DFT results

r2SCAN run on W3Mo (P2/m) finished: calculated band gap = 0.0 eV